Simulation summary

r2SCAN+rVV10 run on Te4S (C2), (100) facet finished: surface energy per unit area = 0.2 J/m^2